- Cu(111) (clean surface), surface Cu atom (bonded to 9 Cu, and to Cl of the adsorbate; 0.2 Å above the adsorbate-free surface's top heavy atom; one of 3 alike) beside intact adsorbed InCl3, 1.14 nm⁻² coverage: r2SCAN ΔSCF on r2SCAN+rVV10 geometries (remark: its lab check passed, but had no case like this; at best metastable, as a reacted form is lower) core-level Cu 2p3/2 binding energy (from the Fermi level, calibrated to one measured line) 932.46 eV, core-level Cu 2p3/2 binding-energy shift (relative to the substrate's own line) -0.34 eV, initial-state part of the Cu 2p3/2 shift (relative to the substrate's own line) -0.43 eV, final-state (screening) part of the Cu 2p3/2 shift (relative to the substrate's own line) 0.09 eV